Calculated properties

GeSi (space group P63/mmc) by revPBE → formation enthalpy 0.37 eV/atom